{"compound": "amorphous In-Ga-Zn oxide (In:Ga:Zn = 1:3:2)", "system": "Ga atom (bonded to 4 O; 3.62 Å from the defect) at an O vacancy holding one H (charge +1; as H on metal; the missing O was bonded to 2 Ga and 2 Zn; nearest metals Zn at 1.7 Å, Ga at 1.9 Å, Ga at 2.3 Å, Zn at 2.4 Å and Ga at 3.4 Å)", "method": "r2SCAN meta-GGA", "remark": "such values missed their lab check; a learned potential made the glass", "gallium-71 quadrupolar coupling C_Q [MHz]": 7.8, "electric-field-gradient (EFG) asymmetry η": 0.73}
{"compound": "amorphous Ga-Zn oxide (Ga:Zn = 2:1)", "system": "Ga atom (bonded to 4 O; 2.51 Å from the defect) at interstitial H (charge +1; as a hydroxyl; nearest metals Ga at 2.5 Å, Zn at 2.6 Å, Ga at 3.2 Å, Zn at 3.3 Å and Ga at 3.3 Å)", "method": "HSE06 on r²SCAN geometries", "remark": "such values missed their lab check; a learned potential made the glass; includes a lasting rearrangement of the glass", "gallium-71 quadrupolar coupling C_Q [MHz]": -14.3}
{"compound": "glassy Ga₂O₃", "system": "Ga atom (bonded to 4 O at 1.85 to 1.92 Å), pristine structure from quench run 6", "method": "r²SCAN with semicore states", "remark": "such values missed their lab check; a learned potential made the glass", "gallium-71 quadrupolar coupling C_Q [MHz]": 8.1}
{"compound": "glassy InGaZnO₄", "system": "Ga atom (bonded to 4 O; 3.28 Å from the defect) at an O vacancy holding one H (charge -1; as H on metal; the missing O was bonded to 2 Ga and 1 Zn; nearest metals Ga at 1.4 Å, Zn at 1.9 Å, Ga at 2.3 Å, Ga at 3.0 Å and Zn at 3.4 Å)", "method": "r2SCAN meta-GGA", "remark": "such values missed their lab check; a learned potential made the glass; it may ionize in a larger cell; metals trap two of the electrons, and in HSE06 such forms are almost never as stable as charge +1", "gallium-71 quadrupolar coupling C_Q [MHz]": -10.8, "electric-field-gradient (EFG) asymmetry η": 0.35}
{"compound": "amorphous Ga-Zn mixed oxide with a molar Ga-to-Zn ratio of 1:2", "system": "Ga atom (bonded to 4 O; 3.89 Å from the defect) at an O vacancy (charge 0; the missing O was bonded to 4 Zn; nearest metals Zn at 1.7 Å, Zn at 1.8 Å, Zn at 2.0 Å, Zn at 3.1 Å and Zn at 3.3 Å)", "method": "HSE06 on r²SCAN geometries", "remark": "such values missed their lab check; a learned potential made the glass", "gallium-71 quadrupolar coupling C_Q [MHz]": 20.6}
{"compound": "amorphous In-Ga mixed oxide with a molar In-to-Ga ratio of 2:1", "system": "Ga atom (bonded to 4 O; 3.40 Å from the defect) at interstitial H (charge -1; as H on metal; nearest metals In at 1.7 Å, In at 2.7 Å, In at 2.9 Å, In at 3.3 Å and In at 3.4 Å)", "method": "HSE06 on r²SCAN geometries", "remark": "such values missed their lab check; a learned potential made the glass; usually not the lowest form at this charge; includes a lasting rearrangement of the glass", "gallium-71 quadrupolar coupling C_Q [MHz]": 16.3}
{"compound": "amorphous In-Ga mixed oxide with a molar In-to-Ga ratio of 1:5", "system": "Ga atom (bonded to 6 O; 3.62 Å from the defect) at an O vacancy (charge +2; the missing O was bonded to 3 Ga; nearest metals Ga at 1.9 Å, Ga at 1.9 Å, Ga at 2.0 Å, Ga at 3.5 Å and Ga at 3.6 Å)", "method": "HSE06 on r²SCAN geometries", "remark": "such values missed their lab check; a learned potential made the glass", "gallium-71 quadrupolar coupling C_Q [MHz]": -21.8}
{"compound": "amorphous In-Ga mixed oxide with a molar In-to-Ga ratio of 3:1", "system": "Ga atom (bonded to 4 O; 3.29 Å from the defect) at an O vacancy holding one H (charge -1; as H on metal; the missing O was bonded to 3 In and 1 Ga; nearest metals In at 1.9 Å, In at 2.0 Å, Ga at 2.1 Å, In at 2.7 Å and Ga at 3.7 Å)", "method": "LAK on r²SCAN geometries", "remark": "such values missed their lab check; a learned potential made the glass; it may ionize in a larger cell; metals trap two of the electrons, and in HSE06 such forms are almost never as stable as charge +1", "gallium-71 quadrupolar coupling C_Q [MHz]": 21.7}
{"compound": "a-InGaZnO (In:Ga:Zn = 5:1:6)", "system": "Ga atom (bonded to 4 O; 3.80 Å from the defect) at an O vacancy holding two H (charge +2; as one H on metal and a hydroxyl; the missing O was bonded to 4 Zn; nearest metals Zn at 1.9 Å, Zn at 1.9 Å, Zn at 2.0 Å, Zn at 2.0 Å and Ga at 3.6 Å)", "method": "LAK on r²SCAN geometries", "remark": "such values missed their lab check; a learned potential made the glass", "gallium-71 quadrupolar coupling C_Q [MHz]": -10.1}
{"compound": "amorphous Ga-Zn mixed oxide with a molar Ga-to-Zn ratio of 1:1", "system": "Ga atom (bonded to 4 O; 3.94 Å from the defect) at an O vacancy (charge 0; the missing O was bonded to 2 Ga and 1 Zn; nearest metals Ga at 1.6 Å, Zn at 1.7 Å, Ga at 2.8 Å, Zn at 3.0 Å and Ga at 3.2 Å)", "method": "r2SCAN meta-GGA", "remark": "such values missed their lab check; a learned potential made the glass", "gallium-71 quadrupolar coupling C_Q [MHz]": 4.1, "electric-field-gradient (EFG) asymmetry η": 0.51}
{"compound": "amorphous Ga-Zn mixed oxide with a molar Ga-to-Zn ratio of 1:5", "system": "Ga atom (bonded to 4 O; 3.20 Å from the defect) at an O vacancy (charge +2; the missing O was bonded to 1 Ga and 3 Zn; nearest metals Zn at 2.2 Å, Zn at 2.4 Å, Zn at 2.8 Å, Ga at 2.9 Å and Ga at 3.1 Å)", "method": "LAK on r²SCAN geometries", "remark": "such values missed their lab check; a learned potential made the glass; includes a lasting rearrangement of the glass", "gallium-71 quadrupolar coupling C_Q [MHz]": 17.9}
{"compound": "amorphous Ga-Zn mixed oxide with a molar Ga-to-Zn ratio of 5:1", "system": "Ga atom (bonded to 5 O at 1.84 to 2.34 Å), pristine structure from quench run 8", "method": "LAK on r²SCAN geometries", "remark": "such values missed their lab check; a learned potential made the glass; the sign means little, as η is near 1", "gallium-71 quadrupolar coupling C_Q [MHz]": 11.0}